Computed values

When a (010)-oriented surface of orthorhombic Au$_{2}$Ag (Immm, No. 71) (6.1 Å thick layer) is calculated with PET-OMAD-S (machine-learned potential), the surface formation energy is 1.2 J/m².

When hexagonal Al$_{7}$Co (P$\bar{6}$m2, No. 187) is calculated with PBEsol, the average DOS within approximately ±0.4 eV of the Fermi level is 0.497 states/eV per atom, the near-E$_{F}$ spin polarization is -6.87 % and the largest on-site spin moment is 0.435 Bohr magnetons.

We ran PBE on orthorhombic Zr$_{3}$NbO$_{8}$ (Pmm2, No. 25) and found that its unit-cell parameter a is 3.609 Å, its unit cell dimension b is 7.213 Å and its unit-cell edge length c is 5.245 Å.

We ran PET-OMAD-S+D3(BJ) (machine-learned potential) on a 2D slab of monoclinic MoSSe (Cm, No. 8) (1 monolayer) and found that its ΔH$_{f}$ is -0.7 eV per atom.

We ran PBE on Ga2Al2SiGeO10 (P1) and found that its mean interatomic distance between silicon and its 4 nearest neighbouring atoms is 1.651 Å.

We ran HSE06 on a neutral O interstitial in Ba2MnO3 (C2/c) (24-atom cell) (remark: not the ground state) and found that its calculated width of the largest electronic gap close to E$_{F}$ is 2.067 eV, its calculated energy gap between occupied and unoccupied states is 2.067 eV, its total spin moment per cell is 18 Bohr magnetons and its largest on-site spin moment is 3.904 Bohr magnetons.

We ran vdW-DF2 on TiAlGa2O6 (R3) and found that its calculated VBM–CBM gap is 0.0 eV.

We ran PBEsol on a (010)-oriented surface of orthorhombic AlGaInP$_{3}$ (Imm2, No. 44) (7.9 Å thick layer) and found that its average nearest-neighbor distance is 2.373 Å, its film thickness t from the outermost nuclear positions is 6.472 Å and its smallest interatomic separation is 2.329 Å.

We ran PBEsol on the (11-20) surface of RhCo (P-6m2) (8.0 Å film) and found that its vacuum work function is 4.5 eV.

When a 2D slab of rhombohedral GaGeTe (R$\bar{3}$m, No. 166) (number of layers: 2) is calculated with PBE+D3(BJ), the ionization potential is 4.7 eV.

Experiment gives AlN (hexagonal, P63mc) a band gap of 6.0 eV. When hexagonal AlN (P$\bar{6}$m2, No. 187) is calculated with rVV10, the calculated VBM–CBM gap is 1.9 eV.

When a neutral Si-on-Sn antisite (site 2 of 2) in GeSi2C2Sn (P3m1) (36-atom cell, from the pure elements) is calculated with PBE, the ΔE$_{f}$ is -1.5 eV.

When a neutral missing tantalum atom in perovskite TaKO$_{3}$ (calculated in a cell of 40 atoms) is calculated with r²SCAN, the average outward displacement of the defect's nearest neighbors is 0.110 Å and the largest atomic shift in the host crystal is 0.115 Å.

When a 2D slab of monoclinic SnVS$_{4}$ (P2/m, No. 10) (number of layers: 3) is calculated with r²SCAN, the average DOS within approximately ±0.2 eV of the Fermi level is 0.311 states/eV per atom, the near-E$_{F}$ spin polarization is 82.05 % and the largest on-site spin moment is 1.060 Bohr magnetons.

When neutral antisite zirconium on the tungsten sublattice in trigonal WZrC (P3m1, No. 156) (calculated in a cell of 27 atoms) is calculated with LAK, the average DOS within approximately ±0.4 eV of the Fermi level is 0.416 states/eV per atom.

We ran PBEsol on tetragonal ZnCu$_{2}$ (I4/mmm, No. 139) and found that its average DOS within approximately ±0.2 eV of the Fermi level is 0.296 states/eV per atom.

When a (010)-oriented surface of orthorhombic AlGa$_{2}$As$_{3}$ (Imm2, No. 44) (12.2 Å thick layer) is calculated with PBE, the ionization potential is 5.1 eV.

When monoclinic Ga$_{2}$AlInAsPSb$_{2}$ (Cm, No. 8) is calculated with PBEsol, the mass density is 4.997 g/cm³, the average nearest-neighbor distance is 2.486 Å, the unit-cell parameter a is 13.93 Å, the unit cell dimension b is 4.202 Å, the unit-cell edge length c is 7.268 Å and the β (conventional cell) is 99.91 °.

When a hafnium dopant on an yttrium site (site 1 of 2) in monoclinic NbTaY$_{2}$O$_{8}$ (C2, No. 5) (1/4 substitution) is calculated with PBE (remark: doubtful), the largest on-site spin moment is 0.659 Bohr magnetons.

We ran PBEsol on the (010) surface of InAl3As4 (Cm) (10.2 Å film) and found that its ionization potential is 5.3 eV.

As measured, InP (F-43m) has an ionisation energy of 5.7 eV (photoemission threshold). We ran PBE+D3(BJ) on a (10$\bar{1}$0)-oriented surface of wurtzite InP (P6$_{3}$mc, No. 186) (3.6 Å thick layer) and found that its ionization potential is 5.3 eV.

When monoclinic ordered Mg$_{0.8}$Zn$_{0.2}$O (C2/m, No. 12) is calculated with PBEsol, the unit-cell parameter a is 9.900 Å, the unit cell dimension b is 2.989 Å, the unit-cell edge length c is 7.312 Å, the mass density is 4.280 g/cm³, the average nearest-neighbor distance is 2.102 Å and the β (conventional cell) is 119.5 °.

When LiSbS2 (P21/m) is calculated with HSE06, the calculated VBM–CBM gap is 0.5 eV.

When a (010)-oriented surface of monoclinic Zn$_{2}$Hg$_{3}$SeTe$_{4}$ (Cm, No. 8) (6.7 Å thick layer) is calculated with r²SCAN, the ionization potential is 5.4 eV.